Calculated properties

Calculations on the reaction O-H* + Ru(EtCp)(dmpd) → O-Ru(EtCp)* + Hdmpd (Ru(EtCp)(dmpd) = (2,4-dimethylpentadienyl)(ethylcyclopentadienyl)ruthenium) at a full inhibitor layer of butylphosphonic acid (bound by BuPO3H2 + OH* → PC4H10O3* + H2O; 3.4 per nm²), less one molecule per cell, on amorphous SiO2 with 4.1 OH/nm² (1.45 nm² of surface per supercell) with optB88-vdW//r2SCAN+rVV10 (remark: not checked against measurements; an unconfirmed saddle; one patch of a glass that a learned potential made; the slab has a lower form) yield a TS energy relative to separated reactants of 0.27 eV, an activation barrier from the adsorbed state of 1.59 eV and a ΔE‡ shift of the TS level by the inhibitor (inhibited − uninhibited, best site on each) of 1.10 eV.
With r2SCAN meta-GGA, we obtain for S on a Ni site at the Σ5 (310)[001] symmetric tilt grain boundary of CaF2-type NiSi2 (area per solute atom of 0.92 nm²) (remark: not checked against measurements; the solute relaxes over 1 Å off that site) a solute segregation energy to the energetically preferred site from a substitutional site in bulk NiSi2 (negative if bound) of -2.62 eV.
Calculations on antisite disorder in TiAl (P4/mmm) (long-range order parameter 0.00, where 1 is ordered and 0 random, atoms at rest, averaged over directions) with LDA + Kubo-Greenwood on PBEsol geometries (remark: not checked against measurements) yield a ρ_0 of 152 μΩ-cm.
With optB88-vdW//rev-vdW-DF2, we obtain for the elementary step Al(CH3)2BrCl* + * → Al(CH3)2Cl* + Br* on Al3Ti(110) with Al termination (remark: this method puts whole depositions too far uphill; an adsorbate has partly split) a ΔE_r (each adsorbed species calculated separately) of 0.18 eV.
Calculations on a surface Ni atom (bonded to 4 Si, and to C of the adsorbate; 0.1 Å below the adsorbate-free surface's top heavy atom) beside intact adsorbed CF on bare NiSi(010), in the setting Pnma, whose b is the shortest axis (coverage 0.89 per nm²) with r2SCAN+rVV10 (remark: the thin slab distorts; the surface is metastable, as it has a lower form; a bond of the surface opens) yield a min. Ni-Si bond distance of 2.26 angstrom, a max. Ni-Si bond distance of 2.28 angstrom and a Ni(surface)-C(adsorbate) bond distance of 2.08 angstrom.
Calculations on interstitial H in zinc-blende BP (F-43m) (charge -1, no free-carrier scattering) with HSE06 (partly with r2SCAN force constants) + T-matrix and Boltzmann transport (remark: the same calculation in r2SCAN missed its lab check on dopants that give free carriers; from a small supercell, whose images affect the defect strongly) yield a defect concentration for a 10% reduction in lattice thermal conductivity at 300 K of 7.1e+18 cm^-3 and a defect concentration for a 50% reduction in lattice thermal conductivity at 300 K of 2.2e+20 cm^-3.
With transition-state theory on r2SCAN+rVV10, we obtain for the reaction Si-O + HF → Si-F + H-O of one molecule with one Si-O bond in organosilicate glass (SiCOH) with CH2 as a quarter of its bridges (modelled as Si32C16O48H32) (at one 1.62 Å bond picked for a low product, with the attacked Si bonded to 4 O, and the leaving O to 2 Si at an angle of 162° to the bond) (remark: not checked against measurements; the glass is a bond-switching model; no tunnelling or back reaction) a base-10 logarithm of the ZPE-inclusive rate prefactor in s⁻¹ at 25 °C of 13.3, a decadic logarithm of the rate coefficient in s⁻¹ for a molecule in the site neighbouring the bond at 400 °C of 4.9, a log10 of the reaction rate per bond in s⁻¹ at 400 °C, in equilibrium with the gas at 1 bar of 0.8, a base-10 logarithm of the ZPE-inclusive rate prefactor in s⁻¹ at 400 °C of 12.6, a decadic logarithm of the rate coefficient in s⁻¹ for a molecule in the site neighbouring the bond at 900 °C of 7.9 and a log10 of the reaction rate per bond in s⁻¹ at 900 °C, in equilibrium with the gas at 1 bar of 2.8.
Calculations on the reaction Co(C2H4)Cl* → CoCl* + C2H4* on Al/Co-terminated CoAl(110) with harmonic transition-state theory on optB88-vdW//rev-vdW-DF2 (remark: the same calculation in rev-vdW-DF2 missed its lab check on barriers) yield a log10 of the forward rate coefficient in s⁻¹ at 200 °C of 9.4, a log10 of the forward rate coefficient in s⁻¹ at 300 °C of 10.2 and a log10 of the forward rate coefficient in s⁻¹ at 400 °C of 10.8.